DFT results

Compound	Symmetry	System	Method	Remark	Principal ¹⁸³W hyperfine value (smallest in size) [MHz]	Principal ¹⁸³W hyperfine value (middle in size) [MHz]	Principal ¹⁸³W hyperfine value (largest in size) [MHz]
monoclinic HfO2	P21/c, No. 14	W-O pair (W_Hf–O_i), charge -1, spin 1/2, about C1 symmetry, nucleus: W with 8 O at 1.96 to 2.33 Å, part of the defect and with the most spin	hybrid DFT (HSE06)	transition-metal guests' couplings missed their lab check; much of the isotropic part may be the PAW potential's error; the PAW potential made test molecules' isotropic parts too large; the orbital term is left out, and may be large; the isotropic part lacks core polarization; in a test radical the isotropic part was over 25% off the all-electron value	-98.0	-183	-204